1. Y4SiTe4 in I4/m, tetragonal: DFT-r2SCAN G-modulus 28 GPa, Young's modulus of elasticity 68 GPa
2. In4CuLi9F24 in R-3, rhombohedral: HSE06+D3 magnetic moment per atom 0.00 μB per atom
3. MoB2O6 in P-1, triclinic: DFT-r2SCAN G-modulus 25 GPa, Young's modulus of elasticity 61 GPa
4. Pd3Pb3Bi4 in Fmmm, (102) surface: r2SCAN+rVV10 surface energy γ 0.60 J m⁻²
5. cubic MoC in Fm-3m: DFT-r2SCAN volumetric mass density 8.65 g/cm^3, crystal binding energy relative to isolated atoms 6.46 eV atom⁻¹, D(EF) 0.583 per eV per atom [expt.: density = 9.15 g/cm³ (fcc)]
6. GdLuAcO3N in Pnma: DFT-HSE06 calculated electronic band gap 2.52 eV
7. In8SeS5Cl6 in Cm, monoclinic: r2SCAN+rVV10 formation enthalpy -0.98 eV atom⁻¹
8. CrHg3O5 in P3, trigonal: G0W0 with spin-orbit coupling calculated electronic band gap 3.00 eV